Within r2SCAN+U, CuNiV4O12 (C2) is found to have a G of 34.7 GPa, a Young's modulus of elasticity of 89.9 GPa, a ν of 0.30, a density of 3.67 g cm⁻³, an inverse volume compressibility of 71.5 GPa and a universal elastic anisotropy index of 0.35.
Within r2SCAN+rVV10, intermetallic LaGaBi2 (P4/mmm) is found to have a G of 18.8 GPa, a Young's modulus of elasticity of 50.8 GPa, a ν of 0.35, a density of 9.26 g cm⁻³, an inverse volume compressibility of 56.5 GPa and a universal elastic anisotropy index of 1.1.
In experiments on SmSI (R-3m), the density is 5.25 g/cm³ (rhombohedral, direct density measurement). SmSI (R-3m) was studied in r2SCAN+rVV10, where its G equals 11.1 GPa, its Young's modulus of elasticity equals 29.1 GPa, its ν equals 0.31, its density equals 5.25 g cm⁻³, its inverse volume compressibility equals 23.5 GPa and its universal elastic anisotropy index equals 0.52.
Fe2Ti2O7 (iron titanium oxide) (C2/m) was studied in r2SCAN+U, where its G equals 51.1 GPa, its Young's modulus of elasticity equals 138 GPa, its ν equals 0.35, its density equals 3.92 g cm⁻³, its inverse volume compressibility equals 151 GPa and its universal elastic anisotropy index equals 0.58.